The (100) surface of Y₂GaSi₂ [Immm] (4.0 Å film) was studied in r2SCAN meta-GGA, where its theoretical bandgap energy equals 0.00 eV.